Computed values

compound & symmetry & method & result \\
\hline
monoclinic Rb$_2$PbTeS & P2$_1$/m & r2SCAN+rVV10 shifted to the HSE06 gap & static index of refraction (electronic only) 2.38; clamped-ion dielectric permittivity ε(∞) 5.64; 589 nm refractive index 2.87; long-wavelength Δn 0.392; birefringence at a wavelength of 589 nm 1.054; absorption threshold for vertical transitions at α = 1 μm⁻¹ 1.96 eV \\
tetragonal Rb$_3$Mn$_2$Br$_5$Cl$_2$ & I4/mmm & r2SCAN+U+rVV10 & in-plane (ab) electron effective mass 0.33 m₀; effective electron mass in the c direction 1.4 m₀ \\
monoclinic C$_{12}$H$_{10}$Cl$_2$N$_2$ & P2$_1$/c & r2SCAN+rVV10 & mean Bader basin volume V$_{Bader}$ of C 9.7 Å³; mean Bader basin volume V$_{Bader}$ of H 6.0 Å³; mean Bader basin volume V$_{Bader}$ of N 15.6 Å³; mean Bader basin volume V$_{Bader}$ of Cl 29.4 Å³ \\
monoclinic Ce$_2$Br$_2$Cl$_3$ & C2/m & r2SCAN+U & energy above the hull (EAH) 0.0 meV atom⁻¹; crystal density 4.75 g/cm3 \\